First-principles data

Crystal, Symmetry, Case, Theory, Remark, Result
"rock-salt ErAs (100)/bcc W (110) interface, coincidence cell 3", -, -, r2SCAN+rVV10, -, work of interfacial separation 2.54 J/m^2; shortest nearest-neighbour distance across the interface 2.58 Å; contact potential difference Φ(film) − Φ(substrate) -0.897 eV
Au (111)/monolayer α-In2Se3 (tetrahedral In down) junction, -, -, r2SCAN+rVV10 with HSE06 band edges, "this method failed a lab check: a barrier's change between two contacts, against spectra", electron injection barrier 0.510 eV; hole injection barrier 1.03 eV
HfNBr on PtSeS, -, -, r2SCAN+rVV10 with HSE06 band edges, -, Ec(top layer) - Ec(bottom layer) 0.573 eV
Pb (001)/AlF3 (11−20), -, -, r2SCAN+rVV10, -, interfacial distance 2.79 Å
"hexagonal Ti2InN (0001)/fluorite ThO2 (111) interface, coincidence cell 2", -, -, r2SCAN+rVV10, this method failed a lab check: work of separation, work of interfacial separation 1.95 J/m^2
P42/mnm MnO2(110) on P63/mmc MoS2(0001), -, -, r2SCAN+rVV10 with HSE06 band edges, -, Ev(film) - Ev(substrate) -1.05 eV; Ec(film) - Ec(substrate) -0.721 eV
pyrochlore La2Zr2O7 (110)/cubic GeTe (110) interface, -, -, r2SCAN+rVV10, -, work of interfacial separation 0.489 J/m^2; shortest nearest-neighbour distance across the interface 1.85 Å; interface dipole potential -1.34 eV
monolayer Bi2Se3 stacked on monolayer WSTe, -, -, HSE06 with r2SCAN's spin-orbit shift, "unreliable, as it has next to no gap", calculated band gap of the bottom layer 1.65 eV; calculated band gap of the top layer 0.915 eV
PtSe2 on Sb2Te3, -, -, r2SCAN+rVV10 with HSE06 band edges, this method failed a lab check: barrier for holes, Ev(bottom layer) - Ev(top layer) 0.572 eV
antifluorite K2Te (111) covered by cubic Ca (111), -, -, r2SCAN+rVV10 with HSE06 band edges, this method failed a lab check: a barrier's change between two metals on one substrate, electron injection barrier 0.107 eV; hole injection barrier 2.67 eV
hexagonal MoTe2 (0001) on a tetragonal Ba2ZrO4 (001) substrate, -, -, r2SCAN+rVV10 with HSE06 band edges, -, Ev(film) - Ev(substrate) 0.398 eV; Ec(film) - Ec(substrate) -3.00 eV
cubic ZnSe (110)/rhombohedral RbLaO2 (10-14) interface, -, -, r2SCAN+rVV10, -, work of interfacial separation 0.521 J/m^2; shortest nearest-neighbour distance across the interface 1.88 Å; interface dipole potential 1.75 eV
cubic TiN (100)/rock-salt TmN (100) interface, -, -, r2SCAN+rVV10, -, shortest nearest-neighbour distance across the interface 2.01 Å; interface dipole potential 0.149 eV
a-Si0.7Hf0.3O2 gate dielectric on GaN, -, -, dielectric-dependent PBE0, a learned potential made the glass, calculated gate dielectric bandgap 8.45 eV
lanthanum zirconium oxide (La2ZrO5), "Pnma, no. 62", -, r²SCAN, -, net spin moment 0.0 Bohr magnetons per atom
Ti2WSi6, C222, "partner: Zn(0001), face: (0 1 1)", r2SCAN+rVV10, -, adhesion energy per unit area on Zn(0001) calculated with r2SCAN+rVV10 2.16 J/m^2; wetting ratio Wad/2γ with Zn(0001) (r²SCAN+rVV10) 1.816